Simulation summary

When gaseous Hf(SH) (name: (sulfanyl)hafnium) is calculated with binary-encounter-Bethe (BEB) theory on Hartree-Fock orbitals with an ωB97M-V threshold (remark: not checked against measurements; its ionization threshold is unsure), the σ_ion (total, electron impact, 8 eV) is 0.630 Å², the σ_ion (total, electron impact, 10 eV) is 1.88 Å² and the σ_ion (total, electron impact, 12 eV) is 3.19 Å².